DFT results

- GeSiO$_{4}$ [No. 20]: M06-2X computed energy gap 9.66 eV
- Cd$_{5}$S$_{3}$SeTe [No. 44]: DFT-LDA (remark: doubtful) orientationally averaged effective hole mass (harmonic average) 0.214 m_0
- V$_{6}$CN$_{2}$ [No. 162]: r2SCAN+SOC formation energy per atom -0.94 eV per atom
- InGa$_{5}$As$_{5}$Sb [No. 156]: HISS computed lowest direct band-gap energy E$_{dir}$ 0.686 eV, orientationally averaged effective hole mass (harmonic average) 0.178 m_0
- thortveitite (Sc$_{2}$Si$_{2}$O$_{7}$) [No. 12], -3% biaxial strain in the (100) plane: PET-OMat-S (machine-learned potential) energy difference ΔE with respect to the unstrained lattice 16.36 meV per atom, average in-plane stress (tensile positive) -7.420 GPa
- ZnHgO2 [C2/c], -4.5% biaxial strain in the (001) plane: DFT (PBEsol) (remark: without LO-TO splitting) highest-frequency Γ mode without LO–TO splitting 618 1/cm
- φ-AgIn$_{2}$, at 0.5 GPa: PET-MAD-S 1.6 (machine-learned potential) lowest zone-centre optic mode frequency (negative when imaginary) 39.95 1/cm
- Li$_{2}$Be$_{2}$PSb [No. 99]: PET-OMAD-S (machine-learned potential) B$_{0}$ 53 GPa
- B$_{5}$N$_{3}$Sb$_{2}$ [No. 44]: DFT-LDA mean atomic volume 10.4 Å3/atom
- CaB$_{2}$SiO$_{6}$ [No. 148]: DFT (PBEsol) (remark: doubtful) orientationally averaged effective hole mass (harmonic average) 2.850 m_0
- CdMgZnS3 [Cc]: PET-OMAD-S (machine-learned potential) transverse sound velocity v$_{t}$ of the polycrystalline aggregate 2.375 km s⁻¹, elastic-constant Debye temperature T$_{D}$ 283.6 K
- LaSc$_{2}$O$_{4}$I [No. 123]: DFT (PBEsol) orientationally averaged effective hole mass (harmonic average) 0.551 m_0
- SrHOI [No. 186], at 1.5 GPa: DFT (r2SCAN) lowest zone-centre optic mode frequency (negative when imaginary) 32.01 1/cm, average ε$_{∞}$ 3.331, n$_{avg}$ (long-wavelength limit, mean over directions) 1.825, signed birefringence (n$_{ε}$ − n$_{ω}$) -0.007
- Cd4Se3Te [Cm]: optB88-vdW formation energy per atom -0.54 eV per atom
- hcp Ir [P63/mmc]: DFT-LDA electronic density of states near the Fermi level (within about 0.4 eV) 1.134 states/eV per atom
- YZrNb2Ge2 [P4mm]: PET-MAD-S 1.6 (machine-learned potential) formation energy per atom -0.72 eV per atom